Relaxed structures from a DFT study of these cases:
- the sublimation Pb2(hmds)2(OiPr)2(s) → Pb2(hmds)2(OiPr)2(g); molecular crystal
- the sublimation 1/2 Pb2(hmds)2(OiPr)2(s) → PbC9H25NOSi2(g); molecular crystal
- gaseous Pb2(hmds)2(OiPr)2 in the saturated vapor over solid Pb2(hmds)2(OiPr)2; molecular crystal
- gaseous PbC9H25NOSi2 in the saturated vapor over solid Pb2(hmds)2(OiPr)2; molecular crystal
- gaseous PbC9H25NOSi2, the monomer of Pb2(hmds)2(OiPr)2

They can include metastable forms, forms that only their symmetry keeps from distorting, and reference structures, such as a clean host or a free molecule. Many lattices were held, and may come from another functional.

The crystal (PbC9H25NOSi2), relaxed in rev-vdW-DF2 with the lattice free:
{"group": "P-1", "cell": {"a": 7.217, "b": 10.445, "c": 11.559, "alpha": 81.24, "beta": 72.13, "gamma": 71.15}, "sites": [["C", "2i", 0.0071, 0.8794, 0.8703], ["C", "2i", 0.1225, 0.2377, 0.4075], ["C", "2i", 0.225, 0.4415, 0.2032], ["C", "2i", 0.231, 0.5799, 0.8727], ["C", "2i", 0.2799, 0.2119, 0.7728], ["C", "2i", 0.3137, 0.4458, 0.4429], ["C", "2i", 0.3445, 0.8224, 0.3217], ["C", "2i", 0.3475, 0.7756, 0.9913], ["C", "2i", 0.4801, 0.1173, 0.7019], ["H", "2i", 0.0072, 0.9861, 0.8623], ["H", "2i", 0.0283, 0.702, 0.604], ["H", "2i", 0.0688, 0.1329, 0.1951], ["H", "2i", 0.0765, 0.5144, 0.2437], ["H", "2i", 0.091, 0.1371, 0.0379], ["H", "2i", 0.1069, 0.2194, 0.506], ["H", "2i", 0.1104, 0.5689, 0.9562], ["H", "2i", 0.1531, 0.1682, 0.7895], ["H", "2i", 0.1648, 0.5232, 0.4699], ["H", "2i", 0.1648, 0.1393, 0.3676], ["H", "2i", 0.1852, 0.5643, 0.7944], ["H", "2i", 0.1973, 0.8944, 0.3653], ["H", "2i", 0.2001, 0.3827, 0.1408], ["H", "2i", 0.2302, 0.763, 0.0762], ["H", "2i", 0.2423, 0.3101, 0.7212], ["H", "2i", 0.2905, 0.2306, 0.8616], ["H", "2i", 0.3264, 0.5009, 0.1484], ["H", "2i", 0.333, 0.7969, 0.2356], ["H", "2i", 0.3458, 0.3869, 0.5259], ["H", "2i", 0.3637, 0.8779, 0.9873], ["H", "2i", 0.3679, 0.7288, 0.3813], ["H", "2i", 0.3701, 0.4972, 0.8771], ["H", "2i", 0.4312, 0.4983, 0.4031], ["H", "2i", 0.4856, 0.9807, 0.2439], ["H", "2i", 0.493, 0.7011, 0.9971], ["N", "2i", 0.4388, 0.781, 0.7185], ["O", "2i", 0.4576, 0.0914, 0.5887], ["Pb", "2i", 0.2835, 0.937, 0.5924], ["Si", "2i", 0.2689, 0.7531, 0.8559], ["Si", "2i", 0.3192, 0.3303, 0.3308]]}

A free molecule (18 C, 50 H, 2 N, 2 O, 2 Pb and 4 Si atoms), relaxed in rev-vdW-DF2:
78
pbc="F F F"
H -2.44 -1.845 3.626
H -2.205 -2.677 2.058
H -2.978 -1.074 2.113
H 1.262 -1.41 2.95
H 0.076 -2.133 4.059
H 0.347 -2.876 2.463
H 2.44 1.845 -3.626
H 2.205 2.677 -2.058
H 2.978 1.074 -2.113
H -1.262 1.41 -2.95
H -0.076 2.133 -4.059
H -0.347 2.876 -2.463
H -0.816 -0.07 2.949
H 0.816 0.07 -2.949
H -1.361 -3.23 -4.404
H -2.325 -4.438 -3.527
H -0.615 -4.76 -3.879
H -0.464 -5.299 -0.724
H -2.188 -4.87 -0.572
H -0.968 -4.029 0.414
H -2.292 -1.486 -0.656
H -3.268 -2.275 -1.918
H -2.12 -0.99 -2.369
H 0.887 -3.059 -5.129
H 1.625 -1.479 -4.776
H 2.651 -2.858 -5.243
H 3.091 -5.219 -3.356
H 1.361 -5.484 -3.049
H 2.465 -5.194 -1.689
H 3.605 -1.149 -2.364
H 4.39 -2.594 -3.011
H 3.935 -2.549 -1.303
H 1.361 3.23 4.404
H 2.325 4.438 3.527
H 0.615 4.76 3.879
H 0.464 5.299 0.724
H 2.188 4.87 0.572
H 0.968 4.029 -0.414
H 2.292 1.486 0.656
H 3.268 2.275 1.918
H 2.12 0.99 2.369
H -0.887 3.059 5.129
H -1.625 1.479 4.776
H -2.651 2.858 5.243
H -3.091 5.219 3.356
H -1.361 5.484 3.049
H -2.465 5.194 1.689
H -3.605 1.149 2.364
H -4.39 2.594 3.011
H -3.935 2.549 1.303
N 0.659 -2.48 -1.856
N -0.659 2.48 1.856
O -0.577 -0.771 1.017
O 0.577 0.771 -1.017
Pb 1.392 -1.218 -0.122
Pb -1.392 1.218 0.122
C -2.19 -1.697 2.563
C 0.283 -1.913 3
C 2.19 1.697 -2.563
C -0.283 1.913 -3
C -0.82 -1.041 2.41
C 0.82 1.041 -2.41
C -1.327 -3.972 -3.59
C -1.164 -4.46 -0.582
C -2.276 -1.848 -1.694
C 1.756 -2.569 -4.666
C 2.24 -4.904 -2.729
C 3.607 -2.251 -2.313
C 1.327 3.972 3.59
C 1.164 4.46 0.582
C 2.276 1.848 1.694
C -1.756 2.569 4.666
C -2.24 4.904 2.729
C -3.607 2.251 2.313
Si -0.938 -3.155 -1.929
Si 1.966 -3.039 -2.85
Si 0.938 3.155 1.929
Si -1.966 3.039 2.85

A free molecule (18 C, 50 H, 2 N, 2 O, 2 Pb and 4 Si atoms), relaxed in rev-vdW-DF2:
78
pbc="F F F"
H 1.699 4.211 -0.907
H 2.035 3.233 0.553
H 0.365 3.71 0.162
H 2.377 0.761 -2.302
H 2.965 2.435 -2.251
H 3.194 1.386 -0.829
H -0.348 -3.649 0.827
H -1.651 -4.046 1.968
H -2.049 -3.57 0.288
H -2.905 -0.513 2.391
H -3.216 -2.213 2.793
H -3.557 -1.624 1.143
H 0.473 2.297 -1.936
H -0.759 -1.769 2.424
H 0.414 1.624 2.137
H 0.521 1.779 3.908
H -0.418 0.445 3.198
H 1.326 -1.202 5.178
H 2.259 0.263 5.557
H 3.103 -1.222 5.071
H 4.472 0.622 2.847
H 3.532 2.009 3.457
H 3.453 1.563 1.734
H 2.013 -3.436 4.492
H 0.966 -4.072 3.203
H 2.522 -4.862 3.557
H 4.752 -1.959 3.684
H 5.214 -1.957 1.968
H 5.171 -3.487 2.879
H 3.511 -4.742 0.857
H 3.511 -3.314 -0.19
H 1.979 -4.128 0.229
H -3.031 0.981 -5.272
H -2.988 -0.79 -5.377
H -4.264 0.008 -4.431
H -3.585 -1.776 -2.078
H -2.399 -2.581 -3.137
H -1.908 -1.989 -1.523
H 0.401 -0.381 -2.988
H -0.185 -1.01 -4.545
H -0.017 0.748 -4.296
H -1.754 2.875 -4.806
H -0.714 3.621 -3.574
H -2.134 4.499 -4.193
H -4.96 3.858 -3.222
H -4.802 2.272 -4.009
H -5.28 2.367 -2.3
H -1.691 4.129 -0.685
H -3.031 4.985 -1.454
H -3.379 3.75 -0.237
N 2.014 -1.295 1.947
N -2.289 1.191 -2.041
O 0.573 1.09 -0.256
O -1.013 -1.075 0.482
Pb 1.21 -1.136 -0.156
Pb -1.723 1.118 0.15
C 1.325 3.39 -0.274
C 2.499 1.639 -1.649
C -1.371 -3.38 1.135
C -2.862 -1.541 1.996
C 1.161 2.107 -1.086
C -1.447 -1.917 1.567
C 0.491 1.057 3.075
C 2.208 -0.61 4.884
C 3.512 1.156 2.758
C 2.015 -3.885 3.487
C 4.662 -2.518 2.74
C 2.96 -3.815 0.623
C -3.197 0.056 -4.7
C -2.53 -1.769 -2.403
C -0.31 -0.197 -3.81
C -1.76 3.503 -3.902
C -4.631 2.816 -3.07
C -2.712 3.997 -1.08
Si 2.056 0.004 3.101
Si 2.868 -2.784 2.214
Si -2.089 -0.11 -3.176
Si -2.825 2.77 -2.523

A free molecule (9 C, 25 H, 1 N, 1 O, 1 Pb and 2 Si atoms), relaxed in rev-vdW-DF2:
39
pbc="F F F"
H -4.196 -2.267 -2.956
H -2.412 -2.374 -3.043
H -3.212 -0.78 -3.066
H -3.158 -3.059 0.609
H -4.169 -3.632 -0.749
H -2.385 -3.739 -0.846
H -4.017 -1.138 -0.732
H 3.128 1.541 -1.166
H 3.65 -0.143 -1.38
H 3.564 0.55 0.251
H 1.723 -1.97 0.921
H 1.935 -2.515 -0.763
H 0.291 -2.296 -0.098
H -0.366 -0.412 -2.527
H 1.306 -0.56 -3.123
H 0.632 1.052 -2.79
H 2.848 3.022 0.628
H 1.332 3.92 0.386
H 2.159 3.974 1.962
H 2.3 1.428 3.727
H 2.815 0.361 2.402
H 1.336 -0.013 3.313
H -1.18 3.232 2.143
H -0.105 3.143 3.546
H -1.167 1.777 3.181
O -1.917 -1.127 -0.745
Pb -1.904 0.74 0.293
N 0.283 0.87 0.391
C -3.255 -1.792 -2.636
C -3.227 -3.126 -0.487
C -3.154 -1.735 -1.113
C 3.066 0.532 -0.731
C 1.314 -1.89 -0.099
C 0.647 0.006 -2.444
C 1.906 3.32 1.11
C 1.936 0.809 2.89
C -0.531 2.551 2.718
Si 1.286 -0.102 -0.677
Si 0.9 1.841 1.7

A free molecule (9 C, 25 H, 1 N, 1 O, 1 Pb and 2 Si atoms), relaxed in rev-vdW-DF2:
39
pbc="F F F"
H -2.711 3.898 -2.99
H -1.357 2.783 -3.342
H -1.278 3.859 -1.923
H -4.355 1.89 -2.96
H -2.996 0.781 -3.317
H -4.013 0.509 -1.878
H -3.192 2.643 -0.881
H 3.601 -0.67 0.264
H 3.369 -1.47 -1.304
H 2.81 -2.265 0.18
H 0.754 -1.639 -2.727
H -0.726 -0.953 -1.997
H -0.002 -2.445 -1.329
H 0.77 1.792 -1.681
H 2.267 1.074 -2.328
H 2.287 1.856 -0.73
H 3.161 -1.167 2.501
H 2.526 0.307 3.267
H 2.408 -1.258 4.109
H 0.561 -3.482 2.989
H 1.107 -3.31 1.306
H -0.614 -3.117 1.699
H -0.534 0.484 3.986
H -0.426 -1.179 4.581
H -1.66 -0.765 3.383
O -1.583 1.316 -1.133
Pb -1.304 1.248 0.984
N 0.386 -0.148 0.9
C -1.952 3.241 -2.536
C -3.553 1.283 -2.51
C -2.601 2.149 -1.689
C 2.903 -1.29 -0.32
C 0.224 -1.463 -1.776
C 1.679 1.236 -1.409
C 2.345 -0.77 3.122
C 0.408 -2.912 2.057
C -0.615 -0.572 3.679
Si 1.254 -0.411 -0.607
Si 0.648 -1.066 2.358
